Calculated properties

We ran PBE on LiAuO (Fddd) (under 5 GPa) and found that its mean electron mass is 0.10 electron masses. We ran LDA on Cs2SnF6 (P-3m1) and found that its mean electron mass is 0.62 electron masses. We ran vdW-DF-cx on SnO$_2$ (Cc) and found that its mean electron mass is 0.45 electron masses. Experiment gives SnO2 (P42/mnm) an electron mass of 0.3 m_e (density-of-states). We ran rev-vdW-DF2 on Mg$_4$GeSiO$_8$ (P3m1) and found that its mean electron mass is 0.40 electron masses.